First-principles data

Compound & Space group & System & Functional & S (900 K, doping 1e+18 cm⁻³) [μV/K] & S (900 K, doping 1e+19 cm⁻³) [μV/K] & S (900 K, doping 1e+20 cm⁻³) [μV/K] & S (900 K, doping 1e+21 cm⁻³) [μV/K] \\
\hline
CdC10N2H8I2 & #65 & p-type conduction & r²SCAN + SOC & 670 & 472 & 272 & 60 \\